orthorhombic S1 Se1 Te1 Zn3 [Imm2, no. 44] was studied in Stillinger-Weber (force field), where its atomic volume equals 23.8 A^3/atom. rhombohedral As2 Cu3 K1 Rb2 [R-3m, no. 166] was studied in PET-OMAD-S (machine-learned potential), where its Hill shear modulus equals 6.34 GPa, its Hill-averaged Young's modulus equals 17.39 GPa, its C11 equals 33.24 GPa, its C12 equals 13.57 GPa, its C13 equals 17.17 GPa and its C33 equals 46.06 GPa. Within GGA-PBEsol, the (100) surface of CdSn4Se5 [I4/mmm] (8.4 Å film) is found to have a γ_surf of 0.27 J/m^2. Within r²SCAN, the (110) surface of CsCl-type LaAg [Pm-3m] (15.9 Å film) is found to have a DOS within ~0.2 eV of E_F of 0.988 states/eV per atom. Within r2SCAN+rVV10, a neutral Ta vacancy in HfTaSnS6 [P3m1] (36-atom cell) is found to have a DOS within ~0.4 eV of E_F of 0.188 states/eV per atom. tetragonal Sb2 Sc2 Y1 Zr1 (100) [I4mm, no. 107] (t_film = 6.2 Å) was studied in GGA-PBEsol, where its DOS within ~0.2 eV of E_F equals 1.175 states/eV per atom. Within LAK, monoclinic ordered Zr0.5Ti0.5O2 (010) [P2/c, no. 13] (t_film = 10.2 Å) is found to have an EA of 4.66 eV. Within PET-OMAD-S (machine-learned potential), tetragonal ordered AgCl0.5I0.5 [I-42d, no. 122] is found to have a bulk modulus B_0 of 35 GPa. Within r2SCAN+D3(BJ), a neutral P vacancy (next to 2 Al and 2 In) in In3Al2NP4 [Cm] (30-atom cell, from the pure elements) (remark: doubtful: it includes the strain energy of another functional's geometry) is found to have an energy of formation of 3.20 eV. Within r²SCAN, orthorhombic Ga1 N1 Zr3 [Cmcm, no. 63] is found to have an atomic volume of 17.2 A^3/atom. The V_Sb^× defect in tetragonal Ag1 Cu2 Sb1 Te4 [I-42m, no. 121] (40-atom supercell, referenced to the pure elements) was studied in MACE-MPA-0 (machine-learned potential), where its energy of formation equals 1.57 eV. The Te_Se^× defect (site 4 of 4) in trigonal Pt3 S1 Se4 Te1 [P3m1, no. 156] (periodic cell with 36 atoms) was studied in r²SCAN, where its DOS within ~0.4 eV of E_F equals 0.235 states/eV per atom. Within PET-OMat-S (machine-learned potential), the V_P^× defect (site 1 of 2) in hexagonal As1 In3 P2 [P6_3mc, no. 186] (36-atom supercell, referenced to the pure elements) is found to have an energy of formation of 2.16 eV. Within SOGGA, W substituting for Ti in D022 TiAl3 [I4/mmm] (1 in 9) is found to have a DOS within ~0.4 eV of E_F of 0.395 states/eV per atom. Within SOGGA, the Ni_Ir defect in tetragonal Ir1 Mg5 Pd4 [P4/mmm, no. 123] (1-in-4 replacement) (remark: doubtful: it includes the strain energy of another functional's geometry) is found to have a ΔE_sub of 0.12 eV. A two-dimensional structure of rhombohedral S2 Sb2 Te1 [R3m, no. 160] (2 monolayers) was studied in PBEsol+D3(BJ) (remark: doubtful), where its EA equals 3.98 eV.